First-principles data

| compound | functional | remark | result |
|---|---|---|---|
| tetragonal TiAl(110) grown on SiC(110) (F-43m) | r2SCAN+rVV10 | this method failed a lab check: work of separation | separation work 3.20 J/m² |
| cubic GaP(111)B grown on cubic GaAs(111)A, lattice match 3 | r2SCAN+rVV10 | - | separation work 2.66 J/m²; shortest cross-interface distance d_min 2.36 Å; dipole at the interface 0.53 eV |